Computed values

* V5S8 [C2/m], La substituting for V (site 3 of 3), 1 in 10: GGA-PBEsol (remark: doubtful: it relaxed to a cell whose proportions differ from the given one's by over 8%) electronic DOS in a window of about ±0.4 eV centered on the Fermi energy 0.663 states/eV per atom, spin polarisation near the Fermi level 14.37 %, total spin moment m_s of the cell 1.909 Bohr magnetons, largest local spin magnetic moment μ_spin 1.454 Bohr magnetons
* Sc3GaO6 [Cmc21], neutral Ga vacancy, 40-atom cell: GGA-PBEsol theoretical width of the largest electronic gap close to E_F 3.619 eV, theoretical highest occupied to lowest unoccupied eigenvalue gap 0.081 eV
* Rb₂Zn₃O₄ [C2/c], neutral point defect V_Zn (site 2 of 2), 36-atom cell, from the pure elements: GGA-PBEsol E_f 4.80 eV
* Sc5MoN6 [C2/m], P substituting for N (site 2 of 2), 1 in 18: r2SCAN+D3(BJ)-ATM (remark: doubtful: it includes the strain energy of another functional's geometry) energy of substitution 3.55 eV
* Sn₃GeO₅ [P2₁], neutral point defect V_O (site 2 of 5), 36-atom cell: GGA-PBEsol theoretical width of the largest electronic gap close to E_F 1.250 eV, theoretical highest occupied to lowest unoccupied eigenvalue gap 1.250 eV
* InGa₆P₃As₄ [R3m], point defect Ge_Ga (site 1 of 6), 1 in 18: DFT-LDA (remark: doubtful: it includes the strain energy of another functional's geometry) energy of substitution 1.42 eV
* Sc6Ge2PTe3 [C2/m], (010) surface, 17.7 Å film: HSE theoretical bandgap energy 0.00 eV
* RbCaH2F [P4/mmm], K substituting for Rb, 1 in 6: r²SCAN a 4.480 Å, unit-cell parameter c 4.472 Å, average distance from the dopant site to its 12 nearest neighbors 3.149 Å, change in cell volume per atom -0.589 %